{"formula": "CaScRh2", "sg": "Fm-3m", "case": "(111) surface", "xc": "PBE", "γ_surf [J/m2]": 1.35}
{"formula": "AcCuC", "sg": "C2/m", "case": "(11-2) surface", "xc": "r2SCAN", "γ_surf [J/m2]": 0.72}
{"formula": "LiPN2", "sg": "Pna21", "case": "(210)-oriented surface", "xc": "r2SCAN", "remark": "may be polar", "γ_surf [J/m2]": 2.34}
{"formula": "BaScPt2", "sg": "P21/m", "case": "(100)-oriented surface", "xc": "r2SCAN", "γ_surf [J/m2]": 0.49}
{"formula": "BaHo2BeO5", "sg": "P4/mbm", "case": "(111)-oriented surface", "xc": "r2SCAN", "γ_surf [J/m2]": 0.94}
{"formula": "antiperovskite Ca3AuN", "case": "(110)-oriented surface", "xc": "r2SCAN+rVV10", "γ_surf [J/m2]": 0.91}
{"formula": "CaPtBi", "sg": "F-43m", "case": "(110)-oriented surface", "xc": "r2SCAN+rVV10", "γ_surf [J/m2]": 0.90}
{"formula": "SrRhGe", "sg": "Pnma", "case": "(201) surface", "xc": "r2SCAN", "γ_surf [J/m2]": 0.76}